Simulation summary

With SevenNet-0 (machine-learned potential), we obtain for NbHf3O8 in No. 25 (remark: without LO-TO splitting) a highest Γ-point phonon frequency of 617 cm-1. With vdW-DF-C09, we obtain for Bi2NiRu in No. 164 (remark: without LO-TO splitting) a highest Γ-point phonon frequency of 192 cm-1. With DFT-PBEsol, we obtain for Al4P2BiSb in No. 25 ([010] axis strained by +2.4%, remaining dimensions unchanged) (remark: without LO-TO splitting) a highest Γ-point phonon frequency of 369 cm-1. Calculations on tetrataenite (FeNi) (at 6 GPa) with EAM (force field) (remark: without LO-TO splitting) yield a highest Γ-point phonon frequency of 324 cm-1.